PBEsol run on cubic YLaPdCu intermetallic in F-43m finished: enthalpy of formation = -0.44 eV/atom
LDA run on trigonal InAl2P2Bi in P3m1 (remark: doubtful) finished: density of electronic states g(E) within roughly 0.2 eV on either side of the Fermi level = 0.438 states/eV per atom
DD-r2SCANH run on trigonal Hg2Zn4S3Se3 in P3m1, ε_[0001] = -1%, uniaxial finished: theoretical minimum direct band gap = 1.784 eV
PET-OMat-S (machine-learned potential) run on monoclinic CaP3 (calcium phosphide) in C2/m finished: V/N = 20.7 Å³ per atom